DFT results

- DB_Ge (Ge2O back-bond configuration) with added H near the Al2O3/Ge(001) interface, 0.2 Å into the Ge from interface 2, the lower (001) face of Ge against Al2O3: DFT (r2SCAN) (remark: one site in one model; this method missed its lab check) relaxed Ge-H bond length, charge 0 1.505 Å, harmonic wavenumber of the Ge-H stretching vibration for charge state 0 2228 cm⁻¹, anharmonic ν̃(Ge–H) stretch, charge state 0 2149 cm⁻¹, Ge-D stretch frequency in the harmonic approximation, charge state 0 1587 cm⁻¹, anharmonic Ge-D stretch wavenumber at charge state 0 1547 cm⁻¹